{"compound": "sulvanite-type Cu3TaSe4", "space_group": "P-43m", "system": "(310) surface", "method": "r2SCAN", "remark": "may be polar", "surface energy σ [J/m^2]": 0.62}
{"compound": "ReOs3Ir3", "space_group": "P63/m", "system": "(0001) surface", "method": "r2SCAN", "surface energy σ [J/m^2]": 2.97}
{"compound": "Pt2CsTe3 (102) surface", "space_group": "Pmmn", "method": "r²SCAN+rVV10", "surface energy σ [J/m^2]": 0.31}
{"compound": "Zn3Ir3Ni2", "space_group": "P4/mmm", "method": "r2SCAN", "calculated band gap [eV]": 0.00}
{"compound": "B7O2N5F2", "space_group": "P21", "method": "r²SCAN+rVV10", "EST (electron) [eV]": 0.41, "self-trapped electron level depth [eV]": 2.27}
{"compound": "Ac2NiN", "space_group": "Cmcm", "method": "r2SCAN", "total magnetic moment per atom [μB per atom]": 0.00}
{"compound": "Zr4GaN4 (001) surface", "space_group": "P4mm", "method": "r2SCAN", "surface energy σ [J/m^2]": 0.75}
{"compound": "BSe", "space_group": "Cmc21", "method": "r²SCAN+D4", "formation energy per atom [eV/atom]": -0.24}
{"compound": "Cs3Ni2Se4", "space_group": "P-1", "method": "r2SCAN", "calculated band gap [eV]": 0.13}
{"compound": "LiZrNiIn", "space_group": "F-43m", "method": "r2SCAN", "atomic volume [Å3/atom]": 15.7}
{"compound": "Ga2MgGeO6", "space_group": "R3", "method": "r2SCAN", "elastic shear modulus [GPa]": 106, "E-modulus [GPa]": 274}
{"compound": "Cu12Zn6TiSi5Te12S12", "space_group": "C2", "method": "r²SCANh", "total magnetic moment per atom [μB per atom]": 0.00}